DFT results

We ran r2SCAN+U on Cu5O2(AsO4)2 in P-1 (window: 400 650) and found that its frequency of the most intense IR-active phonon from 400 to 650 cm⁻¹ is 487 cm^-1, its I_IR of the most intense line in the range 400–650 cm⁻¹ is 1019 km/mol per formula unit, its total IR intensity per unit volume between 400 and 650 cm⁻¹ is 16.83 km/mol per Å³, its fraction of the full-spectrum IR intensity in the strongest line between 400 and 650 cm⁻¹ is 12 % and its maximum phonon frequency ω_max at the Gamma point (no NAC) is 907 cm^-1.